First-principles data

We ran transition-state theory on HSE06-D3(BJ)//r2SCAN+rVV10 on the reaction Ru(tmm)(CO)3 → C7H5O3Ru* + H* (by C-H scission, and then H2O leaves to the gas; Ru(tmm)(CO)3 = tricarbonyl(trimethylenemethane)ruthenium) at a full inhibitor layer of 3-hexyne (bound by hexyne + H* → C6H11*; 2.8 per nm²), less one molecule per cell, on wurtzite-type CoO(0001) surface with a bridging OH coverage of 5.7 nm⁻² (model of the native oxide of Co) (at a gas pressure of 10 Pa, in a 1.40 nm² simulation cell) (remark: not checked against measurements; from a constrained structure, not a true saddle; the highest top is that of the by-product's leaving; the true top may be higher; with estimated vibrations) and found that its log10(k/s⁻¹) from the adsorbed state at 250 °C is -6.5.
When the reaction HfCl4 → HfCl3* + Cl* at a full inhibitor layer of phenylphosphonic acid (bound by PhPO3H2 → PC6H6O3* + ½ H2; 4.7 per nm²), less one molecule per cell, on clean Cu(111) (at a gas pressure of 10 Pa, in a 1.48 nm² simulation cell) is calculated with transition-state theory on rev-vdW-DF2//r2SCAN+rVV10 (remark: not checked against measurements; from a constrained structure, not a true saddle; the inhibitors move aside, over an unknown barrier; the rate leaves out the wait in a deeper state, so may be far too fast; the top may be a constrained point on the way into the layer; with estimated vibrations), the log10(k/s⁻¹) from the adsorbed state at 250 °C is 7.5.
When the reaction O-[C5H13O2Si]* + HfCl4 → O-HfCl3* + [C5H13O2Si]Cl at a full inhibitor layer of trimethoxy(propyl)silane (bound by Si(nPr)(OMe)3 + H* → SiC5H13O2* + CH4O; 2.0 per nm²), less one molecule per cell, on amorphous WO3 with 4.1 OH per nm² (a model of tungsten's native oxide) (1.46 nm² cell, gas at 10 Pa) is calculated with transition-state theory on ωB97M-V//r2SCAN+rVV10 (remark: not checked against measurements; a higher saddle may lie on the way; an unconfirmed saddle; one patch of a glass that a learned potential made; with estimated vibrations), the log10(k/s⁻¹) from the adsorbed state at 250 °C is -11.7.
We ran transition-state theory on ωB97M-V//r2SCAN+rVV10 on the reaction O-[C3H9Si]* + MoO2(acac)2 → O-MoO(acac)2(O[C3H9Si])* (MoO2(acac)2 = bis(acetylacetonato)dioxomolybdenum) at a full inhibitor layer of (dimethylamino)trimethylsilane (bound by SiMe3(NMe2) + H* → SiC3H9* + C2H7N; 2.7 per nm²), less one molecule per cell, on a-Al₂O₃ slab with 7.2 surface OH per nm² (at a gas pressure of 10 Pa, in a 1.11 nm² simulation cell) (remark: not checked against measurements; an unconfirmed saddle; crowded by its periodic images; one patch of a glass that a learned potential made; the slab has a lower form; with estimated vibrations) and found that its log10(k/s⁻¹) from the adsorbed state at 250 °C is -12.0.
When the reaction Mo(C6H6)2 → Mo(C6H6)* + C6H6 at a full inhibitor layer of acetylacetone (enol) (bound by Hacac + NH2* → C5H7O2* + NH3; 3.4 per nm²), less one molecule per cell, on non-crystalline Si₃N₄ with 4.3 surface NH₂ and 4.3 surface NH per square nanometer (at a gas pressure of 10 Pa, in a 1.16 nm² simulation cell) is calculated with transition-state theory on optB88-vdW//r2SCAN+rVV10 (remark: not checked against measurements; an unconfirmed saddle; an upper limit; its edge-sharing tetrahedra may be unusually reactive; one patch of a glass that a learned potential made; the slab has a lower form; with estimated vibrations), the log10(k/s⁻¹) from the adsorbed state at 250 °C is -9.5.
We ran transition-state theory on rev-vdW-DF2//r2SCAN+rVV10 on the reaction HfCp(NMe2)3 → C11H22HfN3* + H* (by C-H scission; HfCp(NMe2)3 = (cyclopentadienyl)tris(dimethylamido)hafnium) at a full inhibitor layer of butyl(dimethylamino)dimethylsilane (bound by SiMe2(nBu)(NMe2) → SiC8H20N* + ½ H2; 2.0 per nm²), less one molecule per cell, on clean W(110) (at a gas pressure of 10 Pa, in a 1.48 nm² simulation cell) (remark: not checked against measurements; from a constrained structure, not a true saddle; the top may be a constrained point on the way into the layer; with estimated vibrations) and found that its log10(k/s⁻¹) from the adsorbed state at 250 °C is 8.5 and its log10(k_−1/s⁻¹) for the reverse step at 250 °C is 1.7.
We ran transition-state theory on optB88-vdW//r2SCAN+rVV10 on the reaction [C4H12O3Si]* + Ru(tmm)(CO)3 → [C4H12O3Si]Ru(tmm)(CO)2* + CO (Ru(tmm)(CO)3 = tricarbonyl(trimethylenemethane)ruthenium) at a full inhibitor layer of butyltrihydroxysilane (bound by Si(nBu)(OH)3 → SiC4H11O3* + ½ H2; 5.1 per nm²) on clean Ru(0001) (at a gas pressure of 10 Pa, in a 1.57 nm² simulation cell) (remark: not checked against measurements; from a constrained structure, not a true saddle; with estimated vibrations) and found that its log10(k/s⁻¹) from the adsorbed state at 250 °C is -32.8.
We ran transition-state theory on optB88-vdW//r2SCAN+rVV10 on the reaction O-H* + Mo(NtBu)2(NMe2)2 → O-Mo(NtBu)(NHtBu)(NMe2)2* (Mo(NtBu)2(NMe2)2 = bis(tert-butylimido)bis(dimethylamido)molybdenum) on model Ru native oxide: disordered RuO₂ overlayer on Ru(0001), 3.8 OH per nm² (at a gas pressure of 10 Pa, in a 1.57 nm² simulation cell) (remark: r2SCAN+rVV10 missed its lab check on sticking probabilities; a structure isn't fully relaxed; includes a change of the surface's moments; its electronic state is in doubt; one patch of a glass that a learned potential made; with estimated vibrations) and found that its log10(k/s⁻¹) from the adsorbed state at 250 °C is 4.9.